Calculated properties

Ca on Al's site next to F on O's site in α-Al2O3 (R-3c) (charge +2, spin 1, about C1 symmetry, nucleus: Al with 6 O at 1.80 to 2.13 Å, 6.47 Å from the atom with the most spin) was studied in PBEsol on HSE06 geometries (remark: the isotropic part lacks core polarization), where its isotropic ²⁷Al hyperfine coupling a equals -7.28 MHz and its axial ²⁷Al hyperfine coupling b (A∥ = a + 2b) equals 0.10 MHz.
A Re substitutional on Al (Re_Al) in AlN (aluminium nitride) (charge +2, spin 1, about C3v symmetry, nucleus: Al with 4 N at 1.87 to 1.96 Å, 3.22 Å from the atom with the most spin, mean of 3 alike) was studied in r2SCAN on HSE06 geometries (remark: the isotropic part lacks core polarization), where its isotropic ²⁷Al hyperfine coupling a equals 8.92 MHz and its axial ²⁷Al hyperfine coupling b (A∥ = a + 2b) equals 1.39 MHz.